Simulation summary

Within rev-vdW-DF2, SiH2Cl2 adsorbed on the Si-terminated (111) face of CoSi2 after preadsorption of 1.8 PF3 species per nm² (simulation cell of 1.12 nm² in the surface plane) is found to have a chlorine–silicon bond length in the adsorbate of 2.06 Å and a length of the longest Si-H bond within the adsorbed species of 1.49 Å.
An O atom (bonded to 2 In and 1 Ga; 3.09 Å from the defect) at an O vacancy holding one H (charge -1; as H on metal; the missing O was bonded to 2 In and 1 Ga; nearest metals In at 1.8 Å, In at 1.8 Å, Ga at 2.1 Å, In at 3.1 Å and Ga at 3.2 Å) in amorphous In-Ga-Zn oxide (In:Ga:Zn = 4:2:3) was studied in r²SCAN (remark: not checked against measurements; a learned potential made the glass; it may ionize in a larger cell; metals trap two of the electrons, and in HSE06 such forms are almost never as stable as charge +1; without the cell's charged background, about 0.2 eV higher per unit of positive charge; with the core hole its sign may differ), where its initial-state chemical shift of the O 1s binding energy from its mean in the defect-free film equals 0.24 eV and its defect-induced initial-state shift in the O 1s binding energy of the same atom equals 0.18 eV.
Within PW6B95-D3(BJ)//ωB97X-D3(BJ), gas-phase Sb(N(CH3)2)3 + CH3 -> Sb(CH3NCH2)(N(CH3)2)2 + CH4 (remark: the same calculation in ωB97M-V missed its lab check on activation energies) is found to have an activation enthalpy at 298 K relative to the separated reactants on the doublet surface of 20.1 kJ mol⁻¹.
Within HSE06 on r2SCAN geometries, an O atom (bonded to 2 In and 1 Ga; 3.35 Å from the defect) at interstitial H (charge -1; as H on metal; nearest metals In at 1.8 Å, In at 2.0 Å, In at 3.0 Å, In at 3.4 Å and Ga at 3.5 Å) in amorphous oxide of In and Ga in the atomic ratio 2:1 (remark: such values missed their lab check; a learned potential made the glass; usually not the lowest form at this charge; includes a lasting rearrangement of the glass) is found to have a ¹⁷O C_Q of 5.79 MHz.